Computed values

rev-vdW-DF2 gives substitutional C at the B site with an adjacent H adatom in a freestanding h-BN monolayer (remark: one charge is never the lowest in HSE06 (negative U); such values missed their lab check) a transition level above valence band (+1/0) of -1.10 eV and a transition level relative to the vacuum level (+1/0) of -7.08 eV.

HSE06-D3(BJ)//r2SCAN+rVV10 gives the reaction Si* + F* + CH3OH(g) → Si(OCH3)* + HF(g) at a top Si atom (originally bonded to 3 O and 1 F) on non-crystalline SiO₂ with 4.1 F atoms per square nanometre (1.45 nm² cell) (remark: not checked against measurements; one patch of a glass that a learned potential made) a reaction energy of the ligand's uptake of 0.27 eV.

PBE0-D3(BJ)//ωB97X-D3(BJ) gives the gas-phase conversion of Ru(trimethylenemethane)(CO)₂ to Ru(NH₂)₂(trimethylenemethane)(CO)₂ by oxidative addition of N₂H₄ (tmm: trimethylenemethane) (remark: the same calculation in ωB97M-V missed its lab check on transition metals' reaction enthalpies; a species has a lower, rearranged form) a reaction enthalpy at 298 K of 28.9 kJ/mol.

DLPNO-CCSD(T)/CBS//B3LYP-D4 plus ωB97M-V/SMD solvation gives CH₃COOH(aq) + Ge(OH)₃(OSiH₃)(aq) → Ge(OH)₃(OC(O)(CH₃))(aq) + SiH₃(OH)(aq) (undissociated molecules at 1 mol/L in pure water, no explicit solvent) (remark: checked against only a few measurements) a Gibbs energy of reaction at 25 °C of 14.3 kJ/mol.

ωB97M-V//ωB97X-D3(BJ) gives the gas-phase dissociative electron attachment e⁻ + AlMe2(Me-amd) → AlMe2 + Me-amd⁻ (Me-amd: N,N'-dimethylacetamidinato) (remark: not checked against measurements) a thermochemical threshold energy at 0 K of 3.52 eV.

a collision-limit estimate on ωB97M-V//PBE0-D3(BJ) gives the gas-phase reaction La(mmp)3 → La(mmp)2 + mmp (mmp: 1-methoxy-2-methyl-2-propoxo) (remark: not checked against measurements; the functionals disagree widely) a log10 of an upper bound on the high-pressure rate constant in s⁻¹ (200 °C) of -38.3, a log10 of an upper bound on the high-pressure rate constant in s⁻¹ (300 °C) of -27.9 and a log10 of an upper bound on the high-pressure rate constant in s⁻¹ (400 °C) of -20.7.

PBEsol ΔSCF on r2SCAN+rVV10 geometries predicts that an Al atom (in C4H10Al; bonded to 2 C, and to 2 Si of the surface) of reacted AlEt3 (split into C4H10Al (on Si) and C2H5 (on Si)) on clean Si(100)-p(2×2) surface with asymmetric dimers (coverage 0.85 per nm²) (remark: its lab check passed, but had no case like this; its calibration, in a metal, may not carry over; other products may be lower) has a core-level Al 2p3/2 binding energy (from the vacuum level of the adsorbate-free surface, calibrated to one measured line) of 77.15 eV.

r2SCAN gives an O atom (bonded to 3 In and 1 Zn at 1.95 to 2.25 Å) in amorphous In-Ga-Zn oxide (In:Ga:Zn = 4:1:1) (defect-free, quenched sample 1) (remark: such values missed their lab check; a learned potential made the glass) a quadrupole coupling C_Q of ¹⁷O of -1.86 MHz and a field-gradient asymmetry η of 0.40.

HSE06 ΔSCF on r2SCAN+rVV10 geometries gives a C atom (in C8H11O2Si; bonded to H and 2 C; one of 5 alike) of the adsorbed product of the step O-H* + SiPh(OMe)3 → O-SiPh(OMe)2* + MeOH on hydroxylated monoclinic HfO2(-111), with 2.3 terminal OH and 2.3 bridging OH per nm² (coverage 0.76 per nm²) (remark: not checked against measurements; the product may have lower forms) a core-level C 1s binding-energy shift (relative to C bonded to H and 2 C in gaseous SiPh(OMe)3, 1.39 and 1.40 Å from its heavy neighbours) of -0.52 eV.

r2SCAN ΔSCF on r2SCAN+rVV10 geometries predicts that a C atom (in C2H6N; bonded to 3 H and N; one of 2 alike) of reacted HfCp(NMe2)3 (split into C9H17HfN2 (on Mo and O) and C2H6N (on Mo)) on Mo(110), with half a layer of O in threefold hollows (2×1) (coverage 0.89 per nm²) (remark: its lab check passed, but had no case like this; other products may be lower) has a core-level C 1s binding energy (from the Fermi level, calibrated to one measured line) of 285.24 eV.

PBEsol gives Lu₃Pd₄ in No. 148 (r2SCAN structure) a ballistic conductance per area (across the (0001) plane) of 0.337 ×10¹⁵ S/m², a ballistic conductance per area (across the (10-10) plane) of 0.334 ×10¹⁵ S/m², a ballistic conductance per area (across the (11-20) plane) of 0.338 ×10¹⁵ S/m² and a ballistic conductance per area (across the (10-11) plane) of 0.339 ×10¹⁵ S/m².

DD-PBE0 on HSE06 geometries predicts that Cr on Ga's site in InGaZnO4 in P2/m (Ga and Zn ordered in rows, charge 0, spin 3/2, about Cs symmetry, nucleus: Ga with 5 O at 1.90 to 2.14 Å, 3.06 Å from the atom with the most spin) (remark: the isotropic part lacks core polarization) has an isotropic ⁶⁹Ga hyperfine coupling a of 27.7 MHz and an axial ⁶⁹Ga hyperfine coupling b (A∥ = a + 2b) of 1.14 MHz.